| compound | space group | theory | result |
|---|---|---|---|
| trigonal zirconium niobium carbide (ZrNb3C4) | P-3m1 | GGA-PBEsol | ωln 33.1 meV; λL (clean limit) 78 nm; coherence length ξ of the defect-free superconductor 14 nm; superconducting gap variation over the Fermi surface 20 %; electron–phonon coupling constant times mean square phonon energy 1753 meV² |
| cubic magnesium palladium hydride (MgPd3H) | Pm-3m | GGA-PBEsol | ωln 20.5 meV; λL (clean limit) 47 nm; coherence length ξ of the defect-free superconductor 127 nm; superconducting gap variation over the Fermi surface 131 %; electron–phonon coupling constant times mean square phonon energy 805 meV² |
| cubic MoTc2Al intermetallic | Fm-3m | GGA-PBEsol | ωln 20.3 meV; λL (clean limit) 46 nm; coherence length ξ of the defect-free superconductor 281 nm; superconducting gap variation over the Fermi surface 96 %; electron–phonon coupling constant times mean square phonon energy 243 meV² |
| tetragonal NaCdPb intermetallic | P4/nmm | GGA-PBEsol | ωln 5.3 meV; λL (clean limit) 52 nm; coherence length ξ of the defect-free superconductor 6323 nm; electron–phonon coupling constant times mean square phonon energy 27 meV² |
| hexagonal niobium rhenium silicide (NbReSi) | P-62m | GGA-PBEsol | ωln 16.5 meV; λL (clean limit) 93 nm; coherence length ξ of the defect-free superconductor 25 nm; superconducting gap variation over the Fermi surface 48 %; electron–phonon coupling constant times mean square phonon energy 329 meV² |
| cubic Ti2MoAl intermetallic | Fm-3m | GGA-PBEsol | ωln 20.3 meV; λL (clean limit) 66 nm; coherence length ξ of the defect-free superconductor 545 nm; electron–phonon coupling constant times mean square phonon energy 247 meV² |
| Ca2Rh3Ga | R-3m | GGA-PBEsol | ωln 13.5 meV; λL (clean limit) 60 nm; coherence length ξ of the defect-free superconductor 3945 nm; electron–phonon coupling constant times mean square phonon energy 80 meV² |
| tetragonal Hf2Cu intermetallic | I4/mcm | GGA-PBEsol | ωln 7.8 meV; λL (clean limit) 82 nm; coherence length ξ of the defect-free superconductor 17 nm; superconducting gap variation over the Fermi surface 33 %; electron–phonon coupling constant times mean square phonon energy 140 meV² |
| tetragonal Rh2SrSbAs | I4mm | GGA-PBEsol | ωln 8.1 meV; λL (clean limit) 64 nm; coherence length ξ of the defect-free superconductor 256 nm; superconducting gap variation over the Fermi surface 87 %; electron–phonon coupling constant times mean square phonon energy 95 meV² |
| cubic lithium tin selenide (LiSn3Se4) | Pm-3m | GGA-PBEsol | ωln 10.1 meV; λL (clean limit) 69 nm; coherence length ξ of the defect-free superconductor 123 nm; superconducting gap variation over the Fermi surface 23 %; electron–phonon coupling constant times mean square phonon energy 104 meV² |
| B2 AgYb | - | GGA-PBEsol | ωln 7.6 meV; electron–phonon coupling constant times mean square phonon energy 15 meV² |
| TiP-type ZrP | - | GGA-PBEsol | ωln 21.4 meV; electron–phonon coupling constant times mean square phonon energy 168 meV² |
| ScHfBeAl3 | R-3m | GGA-PBEsol | ωln 24.2 meV; λL (clean limit) 76 nm; coherence length ξ of the defect-free superconductor 1580 nm; electron–phonon coupling constant times mean square phonon energy 306 meV² |
| tetragonal cesium iridium platinum arsenide (CsIrPtAs2) | I-4m2 | GGA-PBEsol | ωln 9.8 meV; λL (clean limit) 70 nm; coherence length ξ of the defect-free superconductor 76 nm; superconducting gap variation over the Fermi surface 106 %; electron–phonon coupling constant times mean square phonon energy 141 meV² |
| Sc3SnN | Pm-3m | GGA-PBEsol | ωln 24.9 meV; λL (clean limit) 65 nm; coherence length ξ of the defect-free superconductor 1928 nm; electron–phonon coupling constant times mean square phonon energy 336 meV² |
| tetragonal BaAgSn3 intermetallic | I4mm | GGA-PBEsol | ωln 8.1 meV; electron–phonon coupling constant times mean square phonon energy 35 meV² |
| cubic actinium rhenium nitride (AcReN3) | Pm-3m | GGA-PBEsol | ωln 25.1 meV; λL (clean limit) 46 nm; coherence length ξ of the defect-free superconductor 211 nm; superconducting gap variation over the Fermi surface 25 %; electron–phonon coupling constant times mean square phonon energy 982 meV² |
| hexagonal CaMg2 intermetallic | P63/mmc | GGA-PBEsol | ωln 17.4 meV; electron–phonon coupling constant times mean square phonon energy 78 meV² |
| SrRhIr | Imma | GGA-PBEsol | ωln 6.0 meV; λL (clean limit) 92 nm; coherence length ξ of the defect-free superconductor 8 nm; superconducting gap variation over the Fermi surface 82 %; electron–phonon coupling constant times mean square phonon energy 145 meV² |
| cubic platinum germanide (PtGe2) | Fm-3m | GGA-PBEsol | ωln 8.6 meV; λL (clean limit) 42 nm; coherence length ξ of the defect-free superconductor 269 nm; superconducting gap variation over the Fermi surface 26 %; electron–phonon coupling constant times mean square phonon energy 117 meV² |
| Nb3ReRu2 | P-3m1 | GGA-PBEsol | ωln 8.4 meV; λL (clean limit) 87 nm; coherence length ξ of the defect-free superconductor 3 nm; superconducting gap variation over the Fermi surface 31 %; electron–phonon coupling constant times mean square phonon energy 430 meV² |
| tetragonal lanthanum copper silicide (LaCuSi3) | I4mm | GGA-PBEsol | ωln 18.0 meV; λL (clean limit) 45 nm; coherence length ξ of the defect-free superconductor 260 nm; superconducting gap variation over the Fermi surface 39 %; electron–phonon coupling constant times mean square phonon energy 330 meV² |
| MgCu2-type Al2La | - | GGA-PBEsol | ωln 14.9 meV; λL (clean limit) 67 nm; coherence length ξ of the defect-free superconductor 121 nm; superconducting gap variation over the Fermi surface 25 %; electron–phonon coupling constant times mean square phonon energy 225 meV² |
| LiPdBi | F-43m | GGA-PBEsol | ωln 7.8 meV; λL (clean limit) 37 nm; coherence length ξ of the defect-free superconductor 896 nm; electron–phonon coupling constant times mean square phonon energy 103 meV² |
| rhombohedral ordered Rb2Ba0.5Sr0.5Ag | R3m | GGA-PBEsol | ωln 5.2 meV; electron–phonon coupling constant times mean square phonon energy 8 meV² |
| CsCl-type AlSc | - | GGA-PBEsol | ωln 18.7 meV; electron–phonon coupling constant times mean square phonon energy 90 meV² |
| CsCl-type ThTe | - | GGA-PBEsol | ωln 12.2 meV; electron–phonon coupling constant times mean square phonon energy 18 meV² |
| AgAu2 | I4/mmm | GGA-PBEsol | ωln 9.9 meV; electron–phonon coupling constant times mean square phonon energy 21 meV² |
| hexagonal lanthanum palladium silicide (LaPdSi) | P-6m2 | GGA-PBEsol | ωln 11.8 meV; λL (clean limit) 66 nm; coherence length ξ of the defect-free superconductor 37 nm; superconducting gap variation over the Fermi surface 41 %; electron–phonon coupling constant times mean square phonon energy 235 meV² |
| BaCuS2 | P4/nmm | GGA-PBEsol | ωln 15.9 meV; electron–phonon coupling constant times mean square phonon energy 127 meV² |
| tetragonal CaLaIn2 intermetallic | I4/mmm | GGA-PBEsol | ωln 10.1 meV; electron–phonon coupling constant times mean square phonon energy 47 meV² |
| Nb3Re3Si2B | P-62m | GGA-PBEsol | ωln 19.8 meV; λL (clean limit) 100 nm; coherence length ξ of the defect-free superconductor 34 nm; superconducting gap variation over the Fermi surface 30 %; electron–phonon coupling constant times mean square phonon energy 435 meV² |